Calculated properties

Compound	Space group	Case	Theory	Remark	Result
C₂H₇N₃O₂	#2	(010) in-plane biaxial strain of -1.2%	rVV10	doubtful	reciprocal of the direction-averaged inverse hole effective mass 3.558 m_e
CrAlF6	R-3	-	HSE06	-	max. atomic spin moment m_s 2.854 μ_B
Ta2MoSi2	P4/mbm	-	LDA	-	atomic volume 14.7 Å³/atom
MgMnCl₄	#10	-	MGGAC	-	max. atomic spin moment m_s 4.578 μ_B
Mn₄FePd₃	#47	-	SevenNet-l3i5 (machine-learned potential)	-	G_H 37.95 GPa; modulus of elasticity (Hill average) 105.5 GPa; Poisson's ratio (Voigt–Reuss–Hill average) 0.390; polycrystalline longitudinal sound velocity 4.955 km s⁻¹; polycrystalline transverse sound velocity 2.104 km s⁻¹; θ_D from the mean sound velocity 291.1 K
Ni₈PdAu₃	#187	-	EAM (force field)	-	G_H 20.54 GPa; modulus of elasticity (Hill average) 58.67 GPa; elastic stiffness coefficient c11 195.7 GPa; elastic stiffness coefficient c12 161.7 GPa; elastic stiffness coefficient c13 59.17 GPa; elastic stiffness coefficient c33 277.8 GPa
BaGa₄O₇	#31	(001) in-plane biaxial strain of +1%	LDA	-	calculated smallest direct gap 2.897 eV
IrCo₈	#139	at 16 GPa	r2SCAN-L	-	density of states within about 0.2 eV of the Fermi energy 1.109 states/eV per atom; spin polarisation near the Fermi level -54.48 %; max. atomic spin moment m_s 1.654 μ_B
CsAs₄N₃O₆	#191	-	r2SCAN+rVV10	-	atomic volume 17.0 Å³/atom
YScZr6Cu4	I4mm	-	MACE-MPA-0 (machine-learned potential)	-	formation energy per atom -0.12 eV atom⁻¹
CuTa₂Sb₃	#115	-	PBEsol	-	atomic volume 19.2 Å³/atom
SnC	#44	-	SOGGA	doubtful: it includes the strain energy of another functional's geometry	formation energy per atom 1.39 eV atom⁻¹